DFT results

- ordered CdSe0.5Te0.5 (space group Pmn2_1): bond-order (force field) volume 30.6 Å3/atom
- Au9Ga2Bi (space group P6/mmm), gallium-site silicon (SiGa), sublattice concentration 1/6: vdW-DF3-opt2 (remark: doubtful: it includes the strain energy of another functional's geometry) substitution energy 0.69 eV
- Ti3Ir2NiIn2Al, (010) film, thickness: approx. 13 Å, indexing: ordered cell, substitution: Pb for outermost In: GAM E_vac − EF 3.95 eV
- Na4MgGe2Se6 (space group C2), Li substituting for Na (site 4 of 4), 1 in 8: GGA-PBEsol substitution energy 0.04 eV
- K2Li2TiS4 (space group P1): HSE calculated bandgap 1.53 eV
- FeTeO3F (space group P21/c), (001) surface, 12.3 Å film: GGA-PBEsol (remark: not the ground state) E_vac − EF 5.04 eV
- Au7Bi (space group Fm-3m), bismuth-site tin (SnBi), sublattice concentration 1/4: OFR2 (remark: doubtful: it includes the strain energy of another functional's geometry) substitution energy -0.69 eV
- La2SbSe(11-20) slab (space group R-3m), thickness t = 4.4 Å: TM (remark: doubtful) mean density of states in a window of roughly ±0.2 eV centred on EF 0.740 states/eV per atom
- HgGa2Se2 (space group C2/m): HSE (remark: doubtful) conduction-band effective mass 0.25 m0
- Mn2CoAl (space group F-43m), Cd substituting for Mn (next to 4 Co and 4 Mn), 1 in 16: r²SCAN+rVV10 (remark: doubtful: the run may have ended in a false, metastable or unconverged electronic or spin state) substitution energy 1.25 eV
- WFe2Ni(100) slab (space group I-4m2), thickness t = 3.6 Å: optB86b-vdW net magnetization 1.26 μB/atom
- Na2LiCoH6, (110) film, with a thickness of about 7 Å: N12-SX calculated bandgap 4.08 eV